DFT results

* SnAg2STe2 (P3m1): DFT-PBEsol volumetric mass density 7.389 g/cm^3, nearest-neighbor distance averaged over all atoms 2.803 angstrom, lattice parameter a 4.033 angstrom, c 9.920 angstrom, average Ag-site bond length (6 nearest neighbors) 2.833 angstrom
* CuBaTeO6 (P-31c): DFT-r2SCAN volumetric mass density 5.330 g/cm^3, nearest-neighbor distance averaged over all atoms 2.010 angstrom, lattice parameter a 5.140 angstrom, c 11.56 angstrom
* PbSi7C2 (Imm2): DFT-PBEsol volumetric mass density 4.551 g/cm^3, nearest-neighbor distance averaged over all atoms 2.145 angstrom, lattice parameter a 3.061 angstrom, b-axis lattice constant 20.71 angstrom, c 4.924 angstrom, average Pb-site bond length (4 nearest neighbors) 2.745 angstrom
* potassium zinc cobalt hydride KZnCoH6 (P312): DFT-PBEsol volumetric mass density 2.987 g/cm^3, nearest-neighbor distance averaged over all atoms 1.671 angstrom, lattice parameter a 4.404 angstrom, c 5.608 angstrom, average K-site bond length (6 nearest neighbors) 2.484 angstrom
* beryllium thallium lead telluride BeTl2PbTe4 (Fmm2): DFT-r2SCAN volumetric mass density 7.344 g/cm^3, nearest-neighbor distance averaged over all atoms 2.821 angstrom, lattice parameter a 11.95 angstrom, b-axis lattice constant 12.24 angstrom, c 21.08 angstrom, average Pb-site bond length (4 nearest neighbors) 2.921 angstrom
* Cs3Ag2I (P4/mmm): DFT-r2SCAN volumetric mass density 4.455 g/cm^3, nearest-neighbor distance averaged over all atoms 3.894 angstrom, lattice parameter a 4.523 angstrom, c 13.51 angstrom, average Ag-site bond length (14 nearest neighbors) 4.152 angstrom
* Hf-Ti-Zn-Al compound HfTi2Zn2Al2 (C2/m): DFT-r2SCAN volumetric mass density 6.691 g/cm^3, nearest-neighbor distance averaged over all atoms 2.661 angstrom, lattice parameter a 8.366 angstrom, b-axis lattice constant 5.838 angstrom, c 9.559 angstrom, conventional unit-cell parameter β 102.6 °
* tin rhenium selenide SnReSe4 (P2/m): rev-vdW-DF2 volumetric mass density 7.404 g/cm^3, nearest-neighbor distance averaged over all atoms 2.556 angstrom, lattice parameter a 5.575 angstrom, b-axis lattice constant 3.622 angstrom, c 6.903 angstrom, conventional unit-cell parameter β 92.96 °
* LiLu2OsO6 (P21/c): DFT-PBEsol volumetric mass density 9.750 g/cm^3, nearest-neighbor distance averaged over all atoms 2.021 angstrom, lattice parameter a 5.180 angstrom, b-axis lattice constant 5.594 angstrom, c 9.049 angstrom, conventional unit-cell parameter β 123.3 °
* uranium palladium germanide UPd2Ge2 (I4/mmm): DFT-PBEsol volumetric mass density 11.33 g/cm^3, nearest-neighbor distance averaged over all atoms 2.575 angstrom, lattice parameter a 4.082 angstrom, c 10.49 angstrom, average Ge-site bond length (5 nearest neighbors) 2.471 angstrom [observed: a = 4.2, c = 10.23 Å (ThCr2Si2 type)]
* Na2H4GaO4Cl (P4/nmm): DFT-PBEsol volumetric mass density 2.516 g/cm^3, nearest-neighbor distance averaged over all atoms 1.394 angstrom, lattice parameter a 7.621 angstrom, c 4.981 angstrom, average Ga-site bond length (4 nearest neighbors) 1.852 angstrom
* Zr4SSe6Te (P3m1): r2SCAN+D3(BJ) volumetric mass density 5.355 g/cm^3, nearest-neighbor distance averaged over all atoms 2.685 angstrom, lattice parameter a 3.792 angstrom, c 24.87 angstrom, average Zr-site bond length (6 nearest neighbors) 2.700 angstrom